SiO2(101) (α-cristobalite, single SiOH: 4.9 nm⁻²), C atom (in C13H17Hf; bonded to 3 C and Hf; one of 2 alike) of the adsorbed product of the step O-H* + Hf(MeCp)2Me(OMe) → O-Hf(MeCp)2Me* + MeOH, coverage 0.61 per nm² | r2SCAN on r2SCAN+rVV10 geometries (remark: the product may have lower forms) | Bader charge of C (ground state) -0.11 e | Bader charge of C (with the core hole, counting its charge) -1.27 e | adsorbate's gain of Bader electrons with the core hole (which overstates the charge transfer) 0.08